Formula & System & Theory & Remark & Shortest C-N distance from the solute [Å] & Bader charge of the C solute [e] & Voronoi volume of the C solute [Å³] \\
\hline
C occupying an interstitial site at the coincidence-site-lattice (CSL) interface of tetragonal MoSi$_2$(110) and WC-structured TaN(0001) with N termination & site of lowest segregation energy, one solute atom per 0.71 nm², near-coincidence match of 4:9 surface cells, in-plane rotation 0.1°, misfit accommodated by straining TaN 2.8% and 2.5% & DFT (r2SCAN) & an idealized interface, with no sites tried inside the TaN & 1.35 & -0.15 & 11.5 \\